Calculated properties

The (110) surface of tetragonal GeS2 in I-42d (11.8 Å film) was studied in HSE06@PBE, where its IP equals 7.40 eV.